DFT results

TaNTe [#129], on the lattice of UNTe / r²SCAN+D3(BJ) / average DOS within approximately ±0.2 eV of the Fermi level: 0.319 states/eV per atom
Ca₃Zn₂Ga [#164], +1% biaxial strain in the (10-10) plane / OFR2 / average DOS within approximately ±0.4 eV of the Fermi level: 0.567 states/eV per atom
AgCd₂AlTe₄ [#121] / LDA / directionally averaged hole effective mass (harmonic mean): 0.196 m_e
NaAlS₂ [#164] / PBEsol+D3(BJ) / elastic constant C13: 24.20 GPa / elastic constant C33: 127.9 GPa / elastic constant C44: 36.55 GPa / ν_VRH: 0.224 / longitudinal sound velocity vl (polycrystalline): 6.855 km/s / S-wave velocity of the polycrystalline material: 4.089 km/s
MgHg₄Zn₂Te₇ [#44] / MACE-MPA-0 (machine-learned potential) / average volume per atom: 34.6 Å³ per atom
V₅Co [#65] / r²SCAN / distance from cobalt to the furthest atom in its first coordination sphere: 2.547 Å
MgPt₄PdSb [#123], -0.75% biaxial strain in the (001) plane / MACE-MPA-0 (machine-learned potential) / average volume per atom: 17.1 Å³ per atom
ZnGa2SnN4 [Pm] / PBEsol (remark: doubtful: the gap is so narrow that the bands may be inverted) / directionally averaged hole effective mass (harmonic mean): 0.179 m_e
GeSiC [#119], +1.5% biaxial strain in the (001) plane / GFN1-xTB (tight binding) / average volume per atom: 15.3 Å³ per atom
C₈H₈O₂Te₂ [#2] / HSE06+D3 / computed Eg (direct): 1.284 eV
Cs₂UO₂Cl₄ [#12], +2.25% biaxial strain in the (001) plane / LDA+U / elastic strain energy: 2.215 meV per atom / average in-plane normal stress (+ tensile, − compressive): 0.560 GPa
Ta5VAu2 [P-4m2] / r²SCAN / computed E_gap: 0.00 eV